Zr$_{2}$O (space group Pn$\bar{3}$m) (spin-unpolarized) was studied in r2SCAN, where its formation energy from the elements equals -1.73 eV per atom.